Compound, Space group, Method, Mixing energy relative to KNbO3 and KTaO3 in the Pm-3m structure [meV per atom]
ordered KTa0.5Nb0.5O3, Fm-3m, PET-MAD-S 1.6 (machine-learned potential), 1.830